crystal & space group & case & method & mean nearest-neighbour distance [Å] & shortest center-to-vertex distance in the Ti coordination polyhedron [Å] & d$_{max}$ from Ti to its first coordination shell [Å] \\
\hline
monoclinic TiZr$_2$GeO$_8$ & Cm & +3% biaxial (100) strain at constant perpendicular cell length & r²SCAN & 1.912 & 1.816 & 2.535 \\